Task: estimate the LAK with a full core hole on r²SCAN geometries result for an O atom (neighbours Ga at 1.84 Å (which has 4 O), Ga at 1.89 Å (5 O), Ga at 2.11 Å (5 O)) in amorphous In-Ga oxide (In:Ga = 1:2) (defect-free, quenched sample 7, 1 eV broadening, energy scale calibrated to ZnO's measured peak) (remark: such values missed their lab check; a learned potential made the glass).
Answer: X-ray absorption onset E_onset at the O K edge (0.25 Mb criterion) 532.53 eV, centre of gravity of the oxygen K-edge X-ray absorption spectrum over 528–548 eV 538.75 eV, O K-edge XAS peak position (1st of 3 peaks) 534.7 eV, O K-edge NEXAFS peak energy (2nd peak out of 3) 537.0 eV and energy of the 3rd of 3 absorption maxima at the oxygen K edge 546.2 eV

Task: estimate the harmonic transition-state theory on rev-vdW-DF2 result for the reaction Ti(N(CH3)2)Cl2* → TiCl2* + N(CH3)2* on Si-terminated C49-TiSi2(021) (axes a < c < b) (remark: this method missed its lab check on barriers).
Answer: 200 °C forward rate constant, log10(k/s⁻¹) 11.0, 300 °C forward rate constant, log10(k/s⁻¹) 11.2, 400 °C forward rate constant, log10(k/s⁻¹) 11.4 and log₁₀(k_−1/s⁻¹), reverse step, per site with θ = 1 for each reacting adsorbate, T = 300 °C 7.7

Task: estimate the DD-PBE0 on HSE06 geometries result for Ge on Si's site next to S on O's site in alpha-quartz SiO2 [P3221] (charge +1, spin 1/2, about C1 symmetry, nucleus: O with 2 Si at 1.62 Å, 3.31 Å from the atom with the most spin).
Answer: isotropic hyperfine parameter a for ¹⁷O -5.21 MHz, ¹⁷O anisotropic HFCC A_aniso (A∥ = A_iso + 2A_aniso) -1.73 MHz, ¹⁷O quadrupolar coupling constant CQ -5.37 MHz and spin-up minus spin-down electron count in the atom's Voronoi cell 0.013 electrons

Q: What does HSE06 give for Bi on Al's site in α-Al2O3 [R-3c] (charge +1, spin 1/2, about C3 symmetry, nucleus: Al with 6 O at 1.82 to 2.00 Å, 3.43 Å from the atom with the most spin, mean of 3 alike) (remark: the isotropic part lacks core polarization)?
A: The ²⁷Al Fermi contact coupling A_iso is -4.10 MHz and the b(²⁷Al) = (A∥ − A_iso)/2 is 0.47 MHz.